{"formula": "amorphous carbon hydrogenated to 36 at.% H (model composition C₉₆H₅₄)", "case": "one He atom, at the bottleneck in one periodic cell, closest contact 1.77 Å between He of the gas and H of the glass, opening centred 1.68 Å from the nearest atom of the undisturbed structure", "xc": "r²SCAN+rVV10", "remark": "not checked against measurements; the glass is a bond-switching model", "overall permeation barrier along the optimal minimum-energy path (MEP) through the glass, referenced to the isolated gas species [eV]": 0.46, "diffusion activation energy ED (maximum along the most favourable pathway through the glass, measured from the most stable site) [eV]": 0.48, "ZPE correction to the permeation barrier [eV]": 0.06}
{"formula": "densified vitreous SiO₂", "case": "one HF molecule, at the migration bottleneck of one glass model, inside a ring with 6 Si and 6 O members, centred 1.8 Å from the nearest atom before gas insertion, tightest contact 1.38 Å from guest H to host O", "xc": "r²SCAN on r²SCAN+rVV10 geometries", "remark": "not checked against measurements; the glass is a bond-switching model", "overall permeation barrier along the optimal minimum-energy path (MEP) through the glass, referenced to the isolated gas species [eV]": 1.18, "diffusion activation energy ED (maximum along the most favourable pathway through the glass, measured from the most stable site) [eV]": 1.48}